Computed values

Within rev-vdW-DF2, AlCp adsorbed on Al/Ru-terminated RuAl(110) (remark: an adsorbate's ring lies on the surface, and has nearly left its metal) is found to have a minimum adsorbate–surface Al–Ru distance of 2.46 angstrom, a shortest Al_ads–Al_surf distance of 2.57 angstrom, a minimum adsorbate–surface C–Ru distance of 2.23 angstrom, an internal Al-C bond length of the adsorbate of 2.08 angstrom and a longest C–C bond in the adsorbed species of 1.53 angstrom.